DFT results

crystal, symmetry, system, method, remark, result
monoclinic zirconia, "P21/c, #14", N dopant on an O site, PBE0, -, metastable (+4/+3) defect level above the top of the valence band 2.02 eV; metastable (+3/+2) defect level above the top of the valence band 1.70 eV; metastable (+2/+1) defect level above the top of the valence band 2.33 eV; metastable (+1/0) defect level above the top of the valence band 2.35 eV; metastable (0/-1) defect level above the top of the valence band 1.91 eV
monoclinic hafnium oxide, -, Ca–La complex (Ca(Hf)–La(Hf)), HSE, the host may rearrange around Ca_Hf–La_Hf(-1), metastable (-1/-2) defect level above the top of the valence band 2.07 eV; metastable (-1/-2) defect level below the bottom of the conduction band 3.62 eV